Formula, Space group, Method, T_vis of a 10 nm film [%], Spectral width of the hyperbolic regime [eV], Average imaginary part of the interband relative permittivity (800–2500 nm)
orthorhombic HfZr2N3, Immm, r²SCAN, 62, 0.00, 19
monoclinic CaHf5N6, C2/m, r²SCAN, 75, 0.00, 26